First-principles data

PBEsol on HSE06 geometries predicts that substitutional Cr on the Al site in corundum (aluminum(III) oxide) (spin-1 center in the +1 charge state, symmetry close to C1) has a total aluminum spin population of 0.03 electrons, a total chromium spin population of 1.88 electrons and a total oxygen spin population of 0.09 electrons.
r²SCAN on HSE06 geometries gives substitutional Si on the Al site next to substitutional Be on the Al site in aluminium nitride (Q = +1, S = 1/2, point group ~Cs) a total aluminum spin population of 0.00 electrons, a total beryllium spin population of 0.01 electrons, a total nitrogen spin population of 0.99 electrons and a total silicon spin population of 0.00 electrons.
DD-PBE0 on HSE06 geometries gives Al on Ti's site next to a vacancy of O in tetragonal SrTiO3 (I4/mcm) (charge +2, spin 1/2, on the O site with 4 Sr and 2 Ti at a mean 2.49 Å, about C1 symmetry) (remark: some of the distortion may be the host's own) a total aluminum spin population of -0.01 electrons, a total oxygen spin population of 1.04 electrons, a total strontium spin population of -0.01 electrons and a total titanium spin population of -0.02 electrons.
DD-PBE0 on HSE06 geometries predicts that substitutional Ga on the Hf site next to substitutional Al on the Zr site in hafnium zirconate (Pc, #7) (polar o-phase, (001) planes stacked Hf/Zr/Hf/Zr, q = -1, spin state S = 1/2, local symmetry ~C1) (remark: this charge is never the stable one) has a total aluminum spin population of -0.01 electrons, a total gallium spin population of 0.00 electrons, a total hafnium spin population of 0.00 electrons, a total oxygen spin population of 1.02 electrons and a total zirconium spin population of -0.01 electrons.